Calculations on those unreacted O-H bonds that were held in place (1 per cell) around the step O-H* + HfCp2Cl2 → O-Hf(C5H5)2Cl* + HCl on Q³ α-cristobalite SiO2(101) surface (4.9 SiOH nm⁻²) (in-plane cell area of 1.6 nm²) with finite-field PBEsol (remark: not checked against measurements; the product may have lower forms; each bond is taken as a local mode) yield a summed infrared intensity of their stretches (after the step, field normal to the surface) of 2 km/mol. Calculations on those unreacted O-H bonds that were held in place (3 per cell) around the step O-H* + Si2Cl6 → O-Si(SiCl3)Cl2* + HCl (SiCl3 = trichlorosilyl) on (-111) facet of monoclinic HfO2 hydroxylated to 2.3 terminal and 2.3 bridging OH sites per nm² (in-plane cell area of 1.3 nm²) with finite-field PBEsol (remark: not checked against measurements; the product may have lower forms; each bond is taken as a local mode) yield a summed infrared intensity of their stretches (after the step, field normal to the surface) of 48 km/mol.